Crystal, Symmetry, Case, Theory, Remark, Configurational energy relative to the ordered P-3m1 structure containing 12% unlike pairs [meV atom⁻¹]
In2PAs, P-3m1, P-3m1 order with 25% unlike pairs, DFT (LDA), doubtful: it includes the strain energy of another functional's geometry, -0.973
trigonal TiNbC, No. 156, "P3m1 ordered phase, 50% dissimilar pairs", PET-OMat-S (machine-learned potential), -, 6.991